DFT results

Ge5Sn (Cmc2_1, no. 36), (100)-oriented surface, 12.3 Å thick hydrogen-passivated film / HSE06 / computed bandgap: 1.40 eV
Bi2CuO4 (I4/mmm, no. 139), (100)-oriented surface, 5.9 Å slab / HSE06 / computed bandgap: 0.00 eV; vs lab value: bulk Bi2CuO4 (P4/ncc): band gap 1.75 eV
InPt3Rh, thin film exposing the (001) face, film thickness ca. 8 Å, Miller indices {110} in the underlying tetragonal lattice, Cd substitution at the outermost In positions / optPBE-vdW / computed bandgap: 0.00 eV
GeNb2Ni2Si (Pmc2_1, no. 26), (010)-oriented surface, 14.2 Å slab / HSE06 / computed bandgap: 0.00 eV